Calculated properties

According to SevenNet-l3i5 (machine-learned potential), a neutral fluorine interstitial defect (F_i) in orthorhombic GaB4P5 [Imm2, No. 44] (30-atom cell, from the pure elements) has a formation energy E_f of -0.8 eV.
At the rVV10 level, Si substituting for As in AsOF [Cc] (1 in 12) (remark: doubtful: differences from other cells or methods may come from unequal k-meshes, smearings or other settings) shows a maximum atom-resolved spin moment of 0.149 μB.
According to LDA, the (110) face of cubic TiRuFeAl [F-43m, No. 216] (8.4 Å film) has a computed VBM–CBM gap of 0.0 eV.
At the HSE06 level, triclinic HfTiCr6C4N4 [P-1, No. 2] shows an atomic volume of 9 Å^3/atom.